Simulation summary

| Formula | System | Theory | Remark | Change in transition-state energy from the clean surface, with both energies relative to the gas [eV] |
|---|---|---|---|---|
| the reaction Mo(PhEt)2* → Mo(cyclo[C(CHCH3)CHCHCHCHCH])(PhEt)* + H* on Mo(110) precovered with 9.1 CO per nm² | 1.75 nm² cell, PhEt: ethylbenzene | RPBE//rev-vdW-DF2 | it binds differently on the clean surface | 1.86 |
| HCHO* → CH2* + O* on Ir(111) with 2.5 Me-amd per nm² | 1.61 nm² cell, Me-amd: N,N'-dimethylacetamidinate | optB88-vdW//rev-vdW-DF2 | the same calculation in rev-vdW-DF2 missed its lab check on clean surfaces' barriers; the clean surface's value is doubtful; the clean surface's cell may differ in width | 0.04 |